{"formula": "HfPtSiP", "sg": "P4/nmm, tetragonal", "xc": "PET-OMAD-S (machine-learned potential)", "energy of formation [eV/atom]": -0.70}
{"formula": "Pb4SSe3", "sg": "I4/mmm, tetragonal", "xc": "DFT-PBEsol", "energy of formation [eV/atom]": -0.53}